monoclinic Cu3OPSe3 (#8), Se interstitial | hybrid DFT (HSE06) (remark: further charges may be stable) | (1-/0) charge transition level above the VBM: 0.33 eV | (1-/0) charge transition level below the CBM: 0.94 eV | (2-/1-) charge transition level above the VBM: 1.14 eV | (2-/1-) charge transition level below the CBM: 0.13 eV
SrHf4(AsO4)6 (R-3), at 300 K | DFT (r2SCAN) | κ_lat: 0.99 W/(m K) | isotopically pure κph: 0.99 W/(m K) | lattice thermal conductivity including grain-boundary scattering (100 nm grains): 0.91 W/(m K) | lattice thermal diffusivity αL: 0.51 mm²/s | mode-heat-capacity-weighted average anharmonic linewidth as a percentage of frequency: 4.0
rhombohedral As4Ga4HgS (#160), free holes | HSE06 + spin-orbit coupling | (S²σ/τ)_max at T = 600 K subject to abs(S) ≥ 100 μV/K: 16 ×10¹⁰ W/(m K² s)
monoclinic CaMn5O7 (#11) | r²SCAN+U | average Bader charge of Ca: 1.57 e | average Bader charge of Mn: 1.60 e | average Bader charge of O: -1.37 e
orthorhombic AsCuMnS4 (#74) | r²SCAN + spin-orbit coupling | magnetocrystalline anisotropy constant: 0.016 MJ/m³ | MAE: 0.012 meV per magnetic atom | μ₀H_K: 0.14 T | magnetic hardness parameter κ: 0.50 | upper limit of the energy product: 15 kJ/m³
rhombohedral Ba6PRh (#148) | DFT (r2SCAN) | electronic DOS g(EF): 0.52 per eV per atom | bare Sommerfeld coefficient: 9.76 mJ/(mol K²)
triclinic Ag2BaSSe3Sn (#1) | r²SCAN+rVV10 | Ag a-axis RMS displacement at 298 K: 0.171 Å | RMS atomic displacement (Ag, b axis, 298 K): 0.173 Å | u_rms of Ag along c at 298 K: 0.185 Å | Ba a-axis RMS displacement at 298 K: 0.128 Å | RMS atomic displacement (Ba, b axis, 298 K): 0.121 Å | u_rms of Ba along c at 298 K: 0.119 Å
monoclinic Cu2F8La (#5) | DFT (r2SCAN) | net spin moment: 0.27 μ_B/atom
monoclinic AuPtSb2Sr (#11) | DFT (r2SCAN) | Au-site Vzz: -3.80 ×10²¹ V/m² | quadrupole asymmetry parameter for gold: 0.27 | Au quadrupolar coupling constant CQ (absolute value): 50.2 MHz | frequency of the uppermost Au NQR line: 25.4 MHz
orthorhombic inverse perovskite OSiSr3, free holes | HSE06 + spin-orbit coupling | S at carrier concentration 1e+21 cm⁻³ and T = 600 K: 51 μV K⁻¹
tetragonal Cd5OS4 (#119), S interstitial, at the allowed chemical potentials that minimize its formation energy | r²SCAN with HSE06 band edges | E_f(q = +4, EF = E_VBM): 0.81 eV | E_f(q = +3, EF = E_VBM): 0.43 eV | E_f(q = +2, EF = E_VBM): 0.28 eV
rhombohedral Ca3LiO6Pt (#167) | hybrid DFT (HSE06) | theoretical electronic band gap: 0.67 eV
trigonal F6GaHgLi (#163) | DFT (r2SCAN) | Hg quadrupolar coupling constant CQ (absolute value): 31.6 MHz | frequency of the uppermost Hg NQR line: 15.8 MHz
triclinic Ga2S3SeZn (#1) | DFT (r2SCAN) | m_pol (holes): 0.95 m0
monoclinic F6Hg3O2V (#12) | r²SCAN+U+rVV10 | effective mass of electrons in the layer plane: 0.92 m0 | electron density-of-states effective mass: 0.93 m0 | NC (300 K): 2.2e+19 cm^-3 | separation between the lowest conduction band and the next one of the same spin: 0.31 eV | energy separation to the opposite-spin conduction band minimum: 0.11 eV | hole effective mass: 2.8 m0
Ti3IrSe8 (R-3m) | r²SCAN+rVV10 | Ir-site Vzz: -15.0 ×10²¹ V/m² | quadrupole asymmetry parameter for iridium: 0.00
hexagonal Au2Ba3Ga6La (#191) | DFT (r2SCAN) | Au-site Vzz: 47.1 ×10²¹ V/m² | quadrupole asymmetry parameter for gold: 0.00 | Au quadrupolar coupling constant CQ (absolute value): 623 MHz | frequency of the uppermost Au NQR line: 311 MHz
triclinic Ca13Ir2 (#2), 193Ir Mössbauer spectrum | DFT (r2SCAN) | quadrupolar splitting for Ir: 0.29 mm/s | Ir-site Vzz: 1.68 ×10²¹ V/m² | quadrupole asymmetry parameter for iridium: 0.80
rhombohedral GeRhTe3 (#148), Br dopant on a Te site | DD-RSH-CAM (remark: further charges may be stable) | (1-/1+) charge transition level above the VBM: 0.30 eV | (1-/1+) charge transition level below the CBM: 0.22 eV
tetragonal Al3CrTi4 (#123) | r²SCAN + spin-orbit coupling | magnetocrystalline anisotropy constant: -0.0088 MJ/m³ | MAE: -0.0068 meV per magnetic atom
Mn2Fe (Cmcm) | DFT (r2SCAN) | paramagnetic Curie–Weiss temperature: -385 K
hexagonal MoSe16W7 (#187) | r²SCAN + spin-orbit coupling (remark: The undoped crystal's own electrons and holes change the coefficient by 10 μV/K or more up to 10¹⁸ per cm³ at 900 K, and the second set's often at heavier doping and lower temperature too. Those values hang on the gap, and on giving electrons and holes the same relaxation time. r2SCAN usually makes a gap too narrow. HSE06 gives these bands a gap of 1.40 eV) | thermopower S (undoped, a direction, 600 K): 10 μV K⁻¹ | thermopower S (undoped, a direction, 900 K): 1 μV K⁻¹ | Seebeck tensor component Scc at 900 K without doping: -252 μV K⁻¹
amorphous Ge31Sb27Te25S17 | r²SCAN with HSE06's shift (remark: a learned potential made the glass; this method failed a lab check: Tauc gap, between like materials) | theoretical optical gap E_opt from Tauc extrapolation: 0.487 eV
triclinic K3NpTe6Zr2 (#2) | r²SCAN+rVV10 | E above hull: 24 meV/atom
tetragonal Au4MgZn2 (#139) | DFT (r2SCAN) | Au quadrupolar coupling constant CQ (absolute value): 314 MHz | frequency of the uppermost Au NQR line: 174 MHz
tetragonal CoGaO4Rh (#91) | hybrid DFT (HSE06) | theoretical lowest direct bandgap: 2.73 eV
trigonal Ag2Cl9FeRb3 (#164) | DFT (r2SCAN) | TC: 182 K | mean-field transition temperature TMF: 201 K | paramagnetic Curie–Weiss temperature: 201 K | bandwidth of the spin-wave dispersion: 35 meV
trigonal CaIrO6Rh (#163) | DFT (r2SCAN) | Ir-site Vzz: 8.53 ×10²¹ V/m² | quadrupole asymmetry parameter for iridium: 0.20 | Ir quadrupolar coupling constant CQ (absolute value): 168 MHz | frequency of the uppermost Ir NQR line: 84.8 MHz
monoclinic AuBr2Cl3Rb6 (#12), 197Au Mössbauer spectrum | r²SCAN+rVV10 | quadrupolar splitting for Au: 0.17 mm/s | Au-site Vzz: 1.60 ×10²¹ V/m² | quadrupole asymmetry parameter for gold: 0.23
Rb3VO(CO3)(O2)2 (Cm), at 300 K | DFT (r2SCAN) | mode-heat-capacity-weighted average anharmonic linewidth as a percentage of frequency: 4.8
Al2BaGe2O8 feldspar, Tb dopant on a Ba site, at the allowed chemical potentials that minimize its formation energy | r²SCAN with HSE06 band edges | defect formation enthalpy with the Fermi energy at midgap: 1.51 eV
LiCrCl4 (Imma) | r²SCAN + spin-orbit coupling | orbital moment per Cr atom (M ∥ a): -0.014 Bohr magnetons | Cr orbital moment for magnetization along the b axis: -0.014 Bohr magnetons